{"compound": "Cs2IrClBr5", "space_group": "I4mm", "system": "neutral Cl-on-Br antisite (site 2 of 2), 36-atom cell", "method": "DFT (LDA)", "DOS within ~0.4 eV of EF [states/eV per atom]": 0.779, "spin polarization near the Fermi level [%]": -20.72, "total spin magnetic moment of the cell [μB]": 3.83, "highest spin moment of any atom [μB]": 0.524}
{"compound": "Au7CuAl2", "space_group": "I4/mmm, #139", "system": "neutral Al vacancy, simulation box of 30 atoms", "method": "BEEF-vdW", "DOS within ~0.4 eV of EF [states/eV per atom]": 0.320}
{"compound": "V4CoRu3", "space_group": "Im-3m", "method": "HSEsol", "DOS within ~0.4 eV of EF [states/eV per atom]": 0.534, "spin polarization near the Fermi level [%]": 65.25, "isotropic shear modulus μ (Hill approximation) [GPa]": 126.2, "aggregate Young's modulus Y (VRH) [GPa]": 323.4, "highest spin moment of any atom [μB]": 1.742, "Poisson's ratio νH in the Hill approximation": 0.282}
{"compound": "MnFe2Ni2", "space_group": "P4/mmm", "system": "Cr substituting for Fe (next to 4 Fe, 4 Mn and 4 Ni), 12.5% Cr", "method": "DFT (PBEsol)", "remark": "doubtful", "DOS within ~0.4 eV of EF [states/eV per atom]": 1.024, "spin polarization near the Fermi level [%]": -7.52, "total spin magnetic moment of the cell [μB]": 16.32, "highest spin moment of any atom [μB]": 2.756}
{"compound": "HfNbTe4", "space_group": "P-3m1, #164", "system": "neutral Nb vacancy, simulation box of 24 atoms", "method": "rVV10", "DOS within ~0.4 eV of EF [states/eV per atom]": 0.506}
{"compound": "Ti2PdSi2", "space_group": "P4/mbm", "method": "DFT (PBEsol)", "DOS within ~0.4 eV of EF [states/eV per atom]": 0.580, "isotropic shear modulus μ (Hill approximation) [GPa]": 103.6, "aggregate Young's modulus Y (VRH) [GPa]": 258.3, "elastic stiffness constant C11 [GPa]": 306.1, "elastic stiffness constant C12 [GPa]": 111.4, "elastic stiffness constant C13 [GPa]": 118.3}
{"compound": "Sr3Pt7Zn2", "space_group": "C2/m, #12", "system": "neutral Zn self-interstitial, simulation box of 48 atoms", "method": "SOGGA", "DOS within ~0.4 eV of EF [states/eV per atom]": 0.428}
{"compound": "IrCoPtAl", "space_group": "P4mm, #99", "system": "Ge incorporated on the Al sublattice, 12.5% Ge-doped", "method": "DFT (PBEsol)", "DOS within ~0.4 eV of EF [states/eV per atom]": 0.821, "spin polarization near the Fermi level [%]": -45.69, "total spin magnetic moment of the cell [μB]": 18.8, "highest spin moment of any atom [μB]": 1.892}
{"compound": "Ti8Co6PdPt", "space_group": "P2/m, #10", "method": "hybrid DFT (HSE06)", "DOS within ~0.4 eV of EF [states/eV per atom]": 0.496, "spin polarization near the Fermi level [%]": 21.21, "highest spin moment of any atom [μB]": 1.802}
{"compound": "americium antimonide", "space_group": "R-3m, #166", "system": "Cd incorporated on the Sb sublattice, 1 in every 14 substituted", "method": "DFT (r2SCAN)", "remark": "doubtful", "DOS within ~0.4 eV of EF [states/eV per atom]": 2.073}
{"compound": "HfRhNi4", "space_group": "F-43m, #216", "system": "Au incorporated on the Rh sublattice, 1 in every 4 substituted", "method": "AM05", "DOS within ~0.4 eV of EF [states/eV per atom]": 1.207}
{"compound": "Au4Cu5", "space_group": "I4/mmm, #139", "method": "WC", "DOS within ~0.4 eV of EF [states/eV per atom]": 0.266}
{"compound": "Ba3ZrTa2O9", "space_group": "P4/mmm, #123", "system": "Cl incorporated on the O sublattice (site 2 of 4), 1 in every 18 substituted", "method": "MS-PBEl", "DOS within ~0.4 eV of EF [states/eV per atom]": 0.209}
{"compound": "BaPd2Al", "space_group": "R-3m, #166", "system": "Pb incorporated on the Al sublattice, 1 in every 8 substituted", "method": "hybrid DFT (HSE06)", "DOS within ~0.4 eV of EF [states/eV per atom]": 0.430}
{"compound": "HfZrIr4Zn2", "space_group": "P4/mmm, #123", "system": "Ti incorporated on the Zr sublattice, 1 in every 4 substituted", "method": "HSE12s", "remark": "doubtful", "DOS within ~0.4 eV of EF [states/eV per atom]": 0.091}
{"compound": "La2AlSi", "space_group": "Pmc21, #26", "method": "DFT (LDA)", "DOS within ~0.4 eV of EF [states/eV per atom]": 0.908}
{"compound": "Ag7Sn", "space_group": "Fm-3m, #225", "system": "neutral Ag vacancy (next to 10 Ag and 2 Sn), simulation box of 32 atoms", "method": "DFT (r2SCAN)", "DOS within ~0.4 eV of EF [states/eV per atom]": 0.280}
{"compound": "Ba2Pt4Ga3Sb", "space_group": "C222", "method": "SCAN+rVV10", "DOS within ~0.4 eV of EF [states/eV per atom]": 0.392}
{"compound": "La2MnAuN", "space_group": "P4/mmm, #123", "system": "neutral La vacancy, simulation box of 30 atoms", "method": "DFT (r2SCAN)", "DOS within ~0.4 eV of EF [states/eV per atom]": 0.591, "spin polarization near the Fermi level [%]": -2.52, "total spin magnetic moment of the cell [μB]": 21.85, "highest spin moment of any atom [μB]": 3.464}
{"compound": "Sc2VIr5B2", "space_group": "P4/mbm, #127", "system": "Mn incorporated on the Ir sublattice (4-fold site), 1 in every 20 substituted", "method": "r2SCAN+rVV10", "DOS within ~0.4 eV of EF [states/eV per atom]": 0.321, "spin polarization near the Fermi level [%]": 52.34, "highest spin moment of any atom [μB]": 1.105}
{"compound": "NbVW2", "space_group": "F-43m", "system": "Pb substituting for V, 1 in 8", "method": "r2SCAN-L", "DOS within ~0.4 eV of EF [states/eV per atom]": 0.803}
{"compound": "Na2MgIrO4", "space_group": "P2/m, #10", "system": "F incorporated on the O sublattice (6-fold site), 1 in every 16 substituted", "method": "HSEsol", "DOS within ~0.4 eV of EF [states/eV per atom]": 0.009, "total spin magnetic moment of the cell [μB]": 3, "highest spin moment of any atom [μB]": 0.595}
{"compound": "IrRhCuSi", "space_group": "F-43m, #216", "system": "Pd incorporated on the Cu sublattice, 1 in every 8 substituted", "method": "DFT (LDA)", "DOS within ~0.4 eV of EF [states/eV per atom]": 0.521}
{"compound": "BiRu3O6", "space_group": "R3", "method": "OFR2", "DOS within ~0.4 eV of EF [states/eV per atom]": 0.654}
{"compound": "Mg2Pd5Al", "space_group": "Pbam, #55", "system": "Cd incorporated on the Mg sublattice, 1 in every 8 substituted", "method": "DFT (r2SCAN)", "DOS within ~0.4 eV of EF [states/eV per atom]": 0.230}
{"compound": "HfCoGe", "space_group": "P4/nmm, #129", "system": "neutral Ge vacancy, simulation box of 24 atoms", "method": "DFT (LDA)", "DOS within ~0.4 eV of EF [states/eV per atom]": 0.750}
{"compound": "AgSnBi", "space_group": "F-43m, #216", "system": "Au incorporated on the Ag sublattice, 12.5% Au-doped", "method": "DFT (PBEsol)", "DOS within ~0.4 eV of EF [states/eV per atom]": 0.386}
{"compound": "Cu2HgSnSeTe3", "space_group": "Cm, #8", "system": "Br incorporated on the Se sublattice, 1 in every 4 substituted", "method": "DFT (r2SCAN)", "DOS within ~0.4 eV of EF [states/eV per atom]": 0.155}
{"compound": "CuInGa4O8", "space_group": "F-43m", "system": "neutral O vacancy (next to 1 Cu and 3 Ga), 28-atom cell", "method": "DFT (r2SCAN)", "DOS within ~0.4 eV of EF [states/eV per atom]": 0.136, "total spin magnetic moment of the cell [μB]": 0.000, "highest spin moment of any atom [μB]": 0.000}
{"compound": "RuRh7Pt4", "space_group": "P-3m1, #164", "method": "DFT (PBEsol)", "DOS within ~0.4 eV of EF [states/eV per atom]": 1.419}
{"compound": "SrMgGa", "space_group": "Pnma, #62", "method": "hybrid DFT (HSE06)", "DOS within ~0.4 eV of EF [states/eV per atom]": 0.527}
{"compound": "orthorhombic LaTiO3", "space_group": "Pnma", "system": "F substituting for O (5-fold site), 4.17% F", "method": "hybrid DFT (HSE06)", "remark": "doubtful: the cells may differ in a second way, such as a distortion that only some of them made, so their differences needn't come from the stated change", "DOS within ~0.4 eV of EF [states/eV per atom]": 0.244}